[r²SCANh] Ag16Cu8AsP7S32 [I-4, no. 82]: net moment = 0.00 μB/atom
[r²SCAN] K2Pt4As2P [I-4m2]: volume = 19.6 Å³/atom
[r²SCAN] Th4Ni2InGe4 [C2/m, no. 12]: bulk modulus = 97 GPa
[r²SCAN+rVV10] CuAlSnS4(121) surface [Imma, no. 74]: surface energy = 0.71 J/m2
[r²SCAN+U] PbVO(P2O7) [P212121, no. 19]: calculated least direct gap = 1.77 eV
[r²SCAN] GaTaO4 [Pnc2, no. 30]: density = 8.16 g/cm³, energy above competing phases = 26 meV/atom, cohesive energy = 6.32 eV/atom
[r²SCAN] V3MoO6 [R3], (01-12) surface: surface energy = 1.41 J/m2
[HSE06] La4MgTi3O12 [P-1, no. 2]: net moment = 0.00 μB/atom
[r²SCAN+rVV10] 6H-SiC(11-20) surface [P63mc, no. 186]: semilocal electron affinity = 3.80 eV, semilocal ionisation energy = 6.15 eV; vs experimental value: SiC (6H, P63mc): electron affinity 3.3 eV; SiC (cubic, F-43m): ionisation energy 7 eV (photoemission threshold)
[r²SCAN] Ti5ON4 [Immm, no. 71]: energy of formation = -2.08 eV/atom
[DD-RSH-CAM] MgAlON [Pca21, no. 29], against: water: calculated band gap by DD-RSH-CAM = 5.64 eV
[r²SCAN+rVV10] Cs2GeSe3 [C2/m]: net moment = 0.00 μB/atom
[r²SCAN+rVV10] Cu2CdGeTe2S2 [Fmm2, no. 42]: calculated band gap = 0.25 eV
[r²SCAN] Ti3TaC2N2 [R-3m, no. 166]: net moment = 0.00 μB/atom
[r²SCAN+rVV10] LaAuBi2(101) surface [P4/nmm, no. 129]: surface energy = 0.79 J/m2
[r²SCAN+rVV10] Ge5Te6 [C2/m, no. 12]: density = 6.33 g/cm³, energy above competing phases = 53 meV/atom, cohesive energy = 3.22 eV/atom, states at Fermi level = 0.54 per eV per atom